First-principles data

Compound  Space group  Case  Method  Remark  Result
perovskite SrTiO3 with 6 Hf for Ti in 8 formula units  -  one quasi-random cell, stress-free, space group P21, pseudocubic axes a ≤ b ≤ c, single domain at 0 K and fixed strain  r2SCAN+rVV10 with PBEsol's Born charges and ε∞  not checked against measurements; the cell is polar, so this may be a frozen ferroelectric's response; omits the quantum motion that keeps real SrTiO3 non-polar  effective k value along a over ±1 MV/cm 42.2; P_a(1 MV/cm) − P_a(0) 3.65 μC cm⁻²; W_st (1 MV/cm, E ∥ a) 1.82 J/cm³
orthorhombic nickel monosilicide  Pnma  hydrogen interstitial  RPBE + defect scattering theory  not checked against measurements  direction-averaged residual resistivity per atomic percent in the dilute limit 0.732 μΩ cm per at.%
amorphous SiO₂ surface with an OH density of 4.1 nm⁻²  -  reaction O-[C3H9Si]* + HfCp2Cl2 → O-Hf(C5H5)2Cl* + [C3H9Si]Cl (HfCp2Cl2 = dichlorobis(cyclopentadienyl)hafnium) at a full inhibitor layer of (dimethylamino)trimethylsilane (bound by SiMe3(NMe2) + H* → SiC3H9* + C2H7N; 2.8 per nm²), A = 1.45 nm² per cell  rev-vdW-DF2//r2SCAN+rVV10  not checked against measurements; one patch of a glass that a learned potential made; the slab has a lower form  reaction energy from the separated reactants to the adsorbed products 0.57 eV; overall reaction energy, separated reactants to separated products 0.44 eV
low-density non-crystalline InGaZnO₄ (mass density 4.75 g/cm³)  -  O atom (bonded to 1 In, 1 Ga and 1 Zn; 3.37 Å from the defect) at an O vacancy holding one H (charge +1; as H on metal; the missing O was bonded to 3 In; nearest metals In at 2.2 Å, In at 2.2 Å, In at 3.0 Å, Zn at 3.2 Å and In at 3.7 Å)  LAK on r2SCAN geometries  such values missed their lab check; a learned potential made the glass  ¹⁷O C_Q 5.46 MHz
MoOF₃* → MoOF₂* + F* on Mo(110)  -  -  RPBE//rev-vdW-DF2  this method puts whole depositions too far uphill  reaction energy for separately adsorbed reactants and products 0.00 eV
the (22-45)[1-100] symmetric tilt grain boundary in hcp Zr  -  -  PBEsol + Landauer transport  the same calculation in r2SCAN missed its lab check; may depend on the cell's size  RA 3.19 fΩ m²; R̄ 64.3 %; area-normalised Landauer conductance, G/A 0.2013 ×10¹⁵ S/m²
monoclinic ordered Hf₀.₅Zr₀.₅O₂  Pc  germanium at the hafnium position, polar orthorhombic phase, Hf and Zr in alternate (001) planes, charge -1, spin 1/2, about C1 symmetry, nucleus: Zr with 7 O at 2.06 to 2.29 Å, 3.45 Å from the atom with the most spin  HSE06  this charge is never the stable one; the isotropic part is numerically unsure by about 3 MHz; the isotropic part lacks core polarization  ⁹¹Zr hyperfine interaction tensor eigenvalue closest to zero -3.13 MHz; ⁹¹Zr principal hyperfine coupling constant of intermediate magnitude -3.43 MHz; zirconium-91 principal hyperfine coupling (largest in magnitude) -5.37 MHz
gaseous tetraethylgermane (GeEt4)  -  Ge atom (bonded to 4 C), free gas-phase molecule  r2SCAN+rVV10  -  internuclear distance of the germanium-carbon bond 1.96 Å